{"compound": "Al3Fe4Ta", "space_group": "P4/mmm", "system": "neutral aluminum vacancy defect (next to 5 Al, 8 Fe and 1 Ta), 32-atom cell, from the pure elements", "method": "r²SCAN+rVV10", "remark": "doubtful: it includes the strain energy of another functional's geometry", "ΔEf [eV]": 3.04}
{"compound": "RhHfAs(0 0 1)", "space_group": "Pnma", "system": "11.3 Å film", "method": "DFT-PBEsol", "vacuum work function [eV]": 4.02}
{"compound": "Ir5WV4", "space_group": "P4/mmm", "method": "PET-OMat-S (machine-learned potential)", "bulk modulus [GPa]": 268}
{"compound": "TiRu2Ni3Al4", "system": "(110) film, about 8 Å thick, with Pt for the outermost Al", "method": "HSE12s", "theoretical energy band gap [eV]": 0.00}
{"compound": "BeLi2SiSe4", "space_group": "I-4", "method": "PET-OMat-S (machine-learned potential)", "formation energy per atom [eV atom⁻¹]": -0.87}
{"compound": "Ga2NiRh3(11-20)", "space_group": "P-3m1", "system": "4.2 Å film", "method": "r²SCAN+rVV10", "total magnetic moment per atom [Bohr magnetons per atom]": 0.33}
{"compound": "Nb14MoIn", "space_group": "P4/mmm", "system": "V substituting for Nb (site 2 of 5), 1 in 28", "method": "DFT-PBEsol", "N(E) within ~0.4 eV of EF [states/eV per atom]": 1.079}
{"compound": "AgPdSc(0 1 0)", "space_group": "Cmcm", "system": "13.7 Å film", "method": "MS-B86bl", "remark": "doubtful: it includes the strain energy of another functional's geometry", "E_surf [J/m^2]": 1.65}
{"compound": "Nb3Te", "space_group": "Pm-3n", "system": "As substituting for Nb, 8.33% As", "method": "BLYP", "N(E) within ~0.4 eV of EF [states/eV per atom]": 0.712}
{"compound": "In2ZnLa3(1 1 0)", "space_group": "P4/mmm", "system": "10.6 Å film", "method": "vdW-DF3-opt1", "remark": "doubtful: it includes the strain energy of another functional's geometry", "E_surf [J/m^2]": 0.93}
{"compound": "AlAu2(0 0 1)", "space_group": "Pnma", "system": "8.9 Å film", "method": "PET-OMat-S (machine-learned potential)", "E_surf [J/m^2]": 0.90}
{"compound": "La2CaSe4", "space_group": "P2/m", "system": "neutral calcium-on-lanthanum antisite (site 1 of 2), 28-atom cell", "method": "r²SCAN0", "theoretical width of the largest electronic gap close to EF [eV]": 2.659, "theoretical energy gap between occupied and unoccupied states [eV]": 0.000}